| Compound | Space group | Case | Functional | Quadrupole coupling eQVzz/h of ²⁷Al [MHz] | Net spin on the atom (in its Voronoi cell) [electrons] |
|---|---|---|---|---|---|
| wurtzite AlN | P63mc | Au on Al's site, charge +2, spin 1, about C3v symmetry, nucleus: Al with 4 N at 1.86 to 1.89 Å, 1.89 Å from the atom with the most spin, mean of 6 alike | DD-PBE0 on HSE06 geometries | 4.93 | 0.005 |
| theta-aluminum oxide | - | pair made of N incorporated on the O sublattice and Mg incorporated on the Al sublattice, charge +1, spin 1/2, on the O site with 3 Al at a mean 1.83 Å and the Al site with 6 O at a mean 1.93 Å, about C1 symmetry, nucleus: Al with 5 O at 1.87 to 1.93 Å and 1 N at 2.10 Å, 2.1 Å from the atom with the most spin | PBEsol on HSE06 geometries | 3.13 | 0.000 |